First-principles data

At the PBE level, the (100) surface of Ga2AlNAs2 (I-4m2) (3.8 Å film) shows a calculated energy gap of 0.43 eV.
According to PBEsol, Zr2TiNb3 (P-6m2) (remark: doubtful: the cell and its end members may not have kept one structure) has an energy of mixing ΔE_mix (reference states: ZrTi2 and ZrNb2, both in space group P-6m2) of 16.36 meV per atom.
At the optB88-vdW level, a Pb atom occupying an Ag lattice site (Pb_Ag) (site 1 of 2) in Ag2O (Cmme) (doped at 1 in 16, biaxially strained by +1.6% in the (110) plane) (remark: doubtful: it includes the strain energy of another functional's geometry) shows an energy of substitution of -0.47 eV.
According to LDA, HfSnGe2O8 (P2/m) (remark: doubtful: it includes the strain energy of another functional's geometry) has an energy of mixing ΔE_mix (reference states: HfSn3O8 and HfGe3O8, both in space group P2/m) of 26.77 meV per atom.
At the rSCAN level, In2CS (P3m1) (remark: doubtful: it includes the strain energy of another functional's geometry) shows a ΔE_f of 0.11 eV/atom.
According to SevenNet-l3i5 (machine-learned potential), Hf4GeSiN8 (C2/m) has a mean atomic volume of 12.0 Å3/atom.
According to PW91, the rock-salt InN (001) surface (Fm-3m) (11.6 Å thin film) has an electron work function of 4.24 eV.
According to r2SCAN, a neutral vacant Ni site (Va_Ni) in β′-TiNi2Al (relative to the pure elements, supercell of 32 atoms) has an energy of formation of 1.30 eV.
At the Stillinger-Weber (force field) level, CdHgZnTe3 (Imm2) shows a mean atomic volume of 31.9 Å3/atom.
According to PBEsol, a Sb atom occupying a Si lattice site (Sb_Si) in TiSiC2 (R3m) (at a (0001) biaxial strain of -1% (ordered structure's axes), site fraction 1/16) has a unit-cell edge length a of 3.138 angstrom, a unit-cell edge length c of 16.20 angstrom, a doped-site bond distance d_avg, averaged over the 4 nearest neighbours of 2.094 angstrom and a lattice volume change on a per-atom basis of 0.761 %.
According to PBEsol+D3, La3SiI5 (P-1) has a calculated energy gap of 0.40 eV.
At the r2SCAN level, WMo5 (C2/m) shows a unit-cell edge length a of 9.467 angstrom, a length of lattice vector b of 4.469 angstrom, a unit-cell edge length c of 5.467 angstrom, a crystallographic density D_x of 11.67 g cm⁻³, an average nearest-neighbor distance of 2.732 angstrom and a β (conventional cell) of 125.2 deg.